crystal & symmetry & case & theory & result \\
\hline
Mo3RuIrPt & Amm2 & uniaxial [001] strain of +2.4% & PET-OMat-S (machine-learned potential) & cell volume per atom 15.2 Å³/atom \\
MgCdSe2 & Amm2 & - & r2SCAN-L & CBM effective mass 0.19 mₑ \\